[PBEsol+D3] BaAlGaSiSe6 (P1) (remark: doubtful: it includes the strain energy of another functional's geometry): energy of mixing from BaGa2SiSe6 and BaAl2SiSe6 in the P1 structure = 1.532 meV/atom